Simulation summary

| compound | system | theory | remark | result |
|---|---|---|---|---|
| a-SiO2 with an OH site density of 4.1 sites/nm² | reaction O-H* + Ta(NtBu)(NMe2)3 → O-Ta(NHtBu)(NMe2)3* (Ta(NtBu)(NMe2)3 = (tert-butylimido)tris(dimethylamido)tantalum), cell footprint 1.45 nm² | HSE06-D3(BJ)//r²SCAN+rVV10 | not checked against measurements; one patch of a glass that a learned potential made; the reference surface relaxed to a lower form; the slab has a lower form | reaction energy (from the separated reactants to the adsorbed products) -2.48 eV |
| hydroxylated wurtzite ZnO(0001), OH_br density = 5.6 nm⁻² (br = bridging) | reaction O-H* + SiH2Cl2 → O-SiH2Cl* + HCl (first ligand exchange), cell cross-section 1.08 nm² parallel to the surface | rev-vdW-DF2//r²SCAN+rVV10 | not checked against measurements; other bonds change too; the polar slab has an unscreened field | reaction energy (from the separated reactants to the separated products) -0.46 eV |
| splitting of chemisorbed CH2CHC into adsorbed CHCHC and a hydrogen adatom on Al-terminated θ-CuAl2(001) | - | rev-vdW-DF2 | not checked against measurements | reaction energy (each species adsorbed separately) 0.57 eV |
| a-HfO2 | reaction Hf-O + CH3OH → Hf-OCH3 + H-O of one molecule with one Hf-O bond, single 2.4 Å bond chosen for low E_TS, 6 O around the attacked Hf and 4 Hf around the leaving O, whose other bonds make 88°, 122° and 132° with this one | rev-vdW-DF2 on r²SCAN+rVV10 geometries | the same calculation in r2SCAN+rVV10 missed its lab check on reaction energies; a learned potential made the glass; other bonds change too; the search is unsure in glasses with a metal; the attacked bond doesn't fully break | reaction energy (from the free gas and the empty glass, negative if favourable) 0.87 eV |
| the reaction SiBr2CH3* → SiBrCH3* + Br* on Si-terminated TiSi(210) (axes b < c < a) | - | r²SCAN+rVV10//rev-vdW-DF2 | not checked against measurements | reaction energy (each species adsorbed separately) 0.00 eV |
| Ru(0001) surface covered by a quarter monolayer of oxygen on hcp sites in a (2×2) pattern | reaction aniline → C6H6N* + H* (by C-H scission, on the surface's metal atoms), cell footprint 1.01 nm² | optB88-vdW//r²SCAN+rVV10 | not checked against measurements | reaction energy (from the separated reactants to the adsorbed products, with the surface annealed) -0.97 eV |
| the reaction MoO2I2* → MoO2I* + I* on Si-terminated Mo3Si(110) | - | rev-vdW-DF2 | this method puts whole depositions too far uphill | reaction energy (each species adsorbed separately) 0.09 eV |
| reaction Al(CH3CH(CH2)CH3)3Cl* + Ti(N(CH3)2)2Cl* → Ti(CH3CH(CH2)CH3)(N(CH3)2)2Cl* + Al(CH3CH(CH2)CH3)2Cl* on Al-terminated γ-TiAl(110) | - | RPBE//rev-vdW-DF2 | this method puts whole depositions too far uphill | reaction energy (each species adsorbed separately) 0.53 eV |
| Si(100)-(2×1), with one OH and one H on each dimer, and every OH on the same side of the row | reaction O-H* + HfCl4 → O-HfCl3* + HCl, 1.18 nm² cell | r²SCAN+rVV10 | not checked against measurements | reaction energy (from the separated reactants to the adsorbed products) -0.69 eV; reaction energy (from the separated reactants to the separated products) -0.49 eV; desorption energy of the gaseous product 0.20 eV |
| a-Al2O3 with an OH site density of 7.2 sites/nm² | reaction GeH4 → GeH3* + H* (with the H going to the surface's O), cell footprint 1.11 nm² | ωB97M-V//r²SCAN+rVV10 | not checked against measurements; one patch of a glass that a learned potential made; the slab has a lower form | reaction energy (from the separated reactants to the adsorbed products, with the surface annealed) 0.14 eV |
| clean molybdenum (110) surface | reaction MoCl5 → MoCl4* + Cl* at a full inhibitor layer of 3-hexyne (bound by hexyne → C6H9* + ½ H2; 3.3 per nm²), cell footprint 1.54 nm² | rev-vdW-DF2//r²SCAN+rVV10 | not checked against measurements; a product has no bond to the surface, and might desorb | reaction energy (from the separated reactants to the adsorbed products) -1.70 eV |
| the reaction Ta((CH3)3CN)(N(CH3)2)(NH2)* + H* → Ta((CH3)3CN)(NH2)* + HN(CH3)2* on N-terminated ε-TaN(10-11) | - | r²SCAN+rVV10//rev-vdW-DF2 | this method puts whole depositions too far uphill | reaction energy (each species adsorbed separately) 0.91 eV |